DFT results

(000-1) face of 4H-SiC terminated by hydrogen, reaction SiH4(g) + H* → SiH3* + H2(g) (exchange with a surface group; the molecule's Si atom gives one of its own H atoms to the leaving group, and takes the surface's) at a surface C atom, slab area 0.98 nm² per cell
functional: transition-state theory on HSE06-D3(BJ)//r²SCAN+rVV10 with a CCSD(T) cluster correction
remark: not checked against measurements; a higher saddle may lie on the way; an unconfirmed saddle
log_10 r for barrier crossing from the gas phase (r in s⁻¹ per unoccupied site, p = 1 Torr, T = 1100 °C): -1.6
log_10 r for barrier crossing from the gas phase (r in s⁻¹ per unoccupied site, p = 1 Torr, T = 1350 °C): 0.2
log_10 r for barrier crossing from the gas phase (r in s⁻¹ per unoccupied site, p = 1 Torr, T = 1600 °C): 1.4

amorphous SiO2 with a surface OH concentration of 4.1 × 10¹⁴ cm⁻², etch step (*O)2SiF2 + HBr(g) → (*O)SiBrF2 + *OH (HBr breaking the Si-O back bond; once the site has reacted with 1 HF), Si site with initial bond lengths Si-F 1.57, 1.58 Å and Si-O 1.60, 1.61 Å, breaking the 1.61 Å bond, 1.45 nm² cell
functional: transition-state theory on rev-vdW-DF2//r²SCAN+rVV10
remark: r2SCAN+rVV10 missed its lab check on barriers; one patch of a glass that a learned potential made; one site of one small amorphous model; the surface is metastable, as it has a lower form
common logarithm of the rate in s⁻¹ per empty site for crossing the barrier from the gas at 1 Torr and 25 °C: -13.1
common logarithm of the rate in s⁻¹ per empty site for crossing the barrier from the gas at 1 Torr and 250 °C: -6.6
common logarithm of the rate in s⁻¹ per empty site for crossing the barrier from the gas at 1 Torr and 600 °C: -3.1
log10 of the rate constant in s⁻¹ for passage from the adsorbed state through the TS at 25 °C: -9.3
log10 of the rate constant in s⁻¹ for passage from the adsorbed state through the TS at 250 °C: -0.3
log10 of the rate constant in s⁻¹ for passage from the adsorbed state through the TS at 600 °C: 4.5

Si(100)-(2×1) with H-Si-Si-H surface dimers, reaction Si-H* + MoCl5 → Si-Cl* + MoHCl4 (ligand's swap with surface hydrogen), periodic surface cell, 1.18 nm²
functional: transition-state theory on RPBE//r²SCAN+rVV10
remark: not checked against measurements
lg(r/s⁻¹) per free surface site, gas → TS, 1 Torr, 100 °C: -15.6
lg(r/s⁻¹) per free surface site, gas → TS, 1 Torr, 200 °C: -12.3
lg(r/s⁻¹) per free surface site, gas → TS, 1 Torr, 300 °C: -10.2
lg(r/s⁻¹) per free surface site, gas → TS, 1 Torr, 400 °C: -8.6

(0001)-oriented β-Si3N4 covered by NH2 and NH species at respective areal densities of 6.0 and 6.0 per nm², etch step (*N)2(*NH)SnF + HF(g) → (*N)2SnF2···*NH2 (HF adding across the Sn-N back bond (to *NH); Sn in place of the reacting Si atom), supercell cross-section 1.50 nm²
functional: transition-state theory on HSE06-D3(BJ)//r²SCAN+rVV10 with a CCSD(T) cluster correction
remark: r2SCAN+rVV10 missed its lab check on barriers; the saddle may be that of another motion
common logarithm of the rate in s⁻¹ per empty site for crossing the barrier from the gas at 1 Torr and 250 °C: 0.7
common logarithm of the rate in s⁻¹ per empty site for crossing the barrier from the gas at 1 Torr and 600 °C: 1.3
log10 of the rate constant in s⁻¹ for passage from the adsorbed state through the TS at 25 °C: -2.1
log10 of the rate constant in s⁻¹ for passage from the adsorbed state through the TS at 250 °C: 4.0
log10 of the rate constant in s⁻¹ for passage from the adsorbed state through the TS at 600 °C: 7.3

Cl/Si0.5Ge0.5(100)-(2×1) at a coverage of one Cl on each dimer atom, etch step (*Ge)(*Si)(*SiCl)GeCl + HCl(g) → (*Si)(*SiCl)GeCl2 + *GeH (HCl breaking the Ge-Ge back bond), at the Ge that starts bonded to Cl at 2.16, Si at 2.40, Si at 2.47 and Ge at 2.44 Å, whose 2.44 Å bond breaks, 1.22 nm² cell
functional: transition-state theory on rev-vdW-DF2//r²SCAN+rVV10
remark: r2SCAN+rVV10 missed its lab check on barriers; a lower path may exist; one random arrangement of the alloy
common logarithm of the rate in s⁻¹ per empty site for crossing the barrier from the gas at 1 Torr and 25 °C: -23.0
common logarithm of the rate in s⁻¹ per empty site for crossing the barrier from the gas at 1 Torr and 250 °C: -12.0
common logarithm of the rate in s⁻¹ per empty site for crossing the barrier from the gas at 1 Torr and 600 °C: -6.0
log10 of the rate constant in s⁻¹ for passage from the adsorbed state through the TS at 25 °C: -16.3

fluorinated wurtzite ZnO(10-10), with 11.9 F per nm², ligand transfer F* + SnCl4 → Cl* + SnFCl3, which hands Cl to a top Zn atom (originally bonded to 4 F and 1 O), 1.34 nm² cell
functional: transition-state theory on rev-vdW-DF2//r²SCAN+rVV10
remark: r2SCAN+rVV10 missed its lab check on barriers; a higher saddle may lie on the way; much of the barrier may be the way back from a partly reacted state; the products lie above the transition state; the surface is metastable, as it has a lower form
log10 of the pseudo-first-order rate constant in s⁻¹ per free site, from the gas at 1 Torr and 150 °C: 0.2
log10 of the pseudo-first-order rate constant in s⁻¹ per free site, from the gas at 1 Torr and 250 °C: 0.3
log10 of the pseudo-first-order rate constant in s⁻¹ per free site, from the gas at 1 Torr and 350 °C: 0.3
lg(k/s⁻¹) at 150 °C, reactant already adsorbed: 5.3
lg(k/s⁻¹) at 250 °C, reactant already adsorbed: 6.6
lg(k/s⁻¹) at 350 °C, reactant already adsorbed: 7.6